Calculations on amorphous Si89Zr11 oxynitride with 45% N with r2SCAN with HSE06's shift (remark: a learned potential made the glass) yield a calculated optical band gap (Tauc) of 3.948 eV and a refractive index n at λ = 633 nm of 1.837.
Calculations on non-crystalline Ge₁₂Sb₅₁Se₃₇ with r2SCAN with HSE06's shift (remark: a learned potential made the glass; this method failed a lab check: Tauc gap, between like materials) yield a calculated optical band gap (Tauc) of 0.520 eV.
With r2SCAN with HSE06's shift, we obtain for non-crystalline As₂₄Ga₂₅Ge₂₀Se₃₁ (remark: a learned potential made the glass; this method failed a lab check: Tauc gap, between like materials) a calculated optical band gap (Tauc) of 0.906 eV.
Calculations on amorphous Hf59Si41 oxide with r2SCAN with HSE06's shift (remark: a learned potential made the glass) yield a calculated optical band gap (Tauc) of 5.903 eV and a refractive index n at λ = 633 nm of 1.840.
With r2SCAN with HSE06's shift, we obtain for non-crystalline La₀.₅₃Hf₀.₄₇O₁.₇₃₅ (remark: a learned potential made the glass) a calculated optical band gap (Tauc) of 5.398 eV and a refractive index n at λ = 633 nm of 2.031.
With r2SCAN with HSE06's shift, we obtain for non-crystalline AlSiHfOxNy (Al:Si:Hf = 42:36:22, O:N = 79:21) (remark: a learned potential made the glass) a calculated optical band gap (Tauc) of 4.746 eV and a refractive index n at λ = 633 nm of 1.826.
Calculations on ZrO2-HfO2-SiO2-TiO2 glass (19 mol% HfO2, 16 mol% SiO2 and 10 mol% TiO2, balance ZrO2) with r2SCAN with HSE06's shift (remark: a learned potential made the glass) yield a calculated optical band gap (Tauc) of 4.647 eV and a refractive index n at λ = 633 nm of 2.086.
Calculations on amorphous Hf92Al8 oxide with r2SCAN with HSE06's shift (remark: a learned potential made the glass) yield a calculated optical band gap (Tauc) of 5.505 eV and a refractive index n at λ = 633 nm of 2.074.
With r2SCAN with HSE06's shift, we obtain for non-crystalline Hf₀.₄₇Al₀.₃₁La₀.₁₃Si₀.₀₉O₁.₇₈ (remark: a learned potential made the glass) a calculated optical band gap (Tauc) of 5.698 eV and a refractive index n at λ = 633 nm of 1.930.
With r2SCAN with HSE06's shift, we obtain for non-crystalline Al₀.₈₃Ta₀.₁₇O₁.₆₇ (remark: a learned potential made the glass) a calculated optical band gap (Tauc) of 4.910 eV and a refractive index n at λ = 633 nm of 1.780.
With r2SCAN with HSE06's shift, we obtain for non-crystalline La₀.₄₇Sr₀.₃Al₀.₁₂Si₀.₁₁O₁.₄₀₅ (remark: a learned potential made the glass) a calculated optical band gap (Tauc) of 5.228 eV and a refractive index n at λ = 633 nm of 1.904.
With r2SCAN with HSE06's shift, we obtain for non-crystalline Hf₀.₄₄Si₀.₃₅Ti₀.₂₁O₂ (remark: a learned potential made the glass) a calculated optical band gap (Tauc) of 4.450 eV and a refractive index n at λ = 633 nm of 1.913.